Calculated properties

formula	space group	case	functional	remark	result
BaGe2O5	#64	Al(Ge) center, Wyckoff site 8f, x = 0, y = 0.17, z = 0.82	r2SCAN with HSE06 band edges	further charges may be stable	emission bandwidth at 300 K for electron capture by a center of charge 0 0.74 eV
Zn3TeS2	#9	(010) slab, top layer ZnTeS, then Zn, from the bulk band edges	HSE06	-	ionization potential (IP) 6.1 eV
LaAsO4	#88	Cl(O) center	HSE06	-	(−1/+1) charge transition level above the VBM 4.14 eV; (−1/+1) charge transition level below the CBM 2.13 eV
kiddcreekite Cu6SnWS8	-	(110) slab, top layer a half layer of Cu4S4, then Cu2SnWS4, from the bulk band edges	HSE06	-	conduction band minimum below the vacuum level 4.0 eV